Simulation summary

formula, symmetry, theory, result
orthorhombic GeHfO4, "P2_12_12, #18", MGGAC, orientationally averaged effective hole mass (harmonic average) 1.630 m₀
ScBiO3, C2/m, r²SCAN+D3(BJ), theoretical band gap 2.65 eV
rhombohedral Co3GePtSi3, "R3, #146", GGA-PBEsol, formation energy from the elements -0.51 eV atom⁻¹
rhombohedral AlIn3N7Sc3, "R3m, #160", GGA-PBEsol, me* 0.60 m₀